Computed values

[LAK on r2SCAN geometries] amorphous InGaZnO4, Zn atom (bonded to 5 O; 3.25 Å from the defect) at interstitial H (charge -1; as H on metal; nearest metals Ga at 1.6 Å, In at 2.1 Å, In at 2.7 Å, Zn at 3.3 Å and In at 3.4 Å) (remark: such values missed their lab check; a learned potential made the glass; usually not the lowest form at this charge): C_Q(⁶⁷Zn) = 13.4 MHz